Calculated properties

Crystal	Space group	Method	D_calc [g/cm3]	Mean distance to the closest neighbouring atom [Å]	Lattice constant a [Å]	Unit-cell parameter b [Å]	Unit-cell edge length c [Å]	β (conventional cell) [deg]
monoclinic CrMoO₆	Pm	PBE+D3(BJ)	3.392	1.667	4.295	6.141	4.948	113.8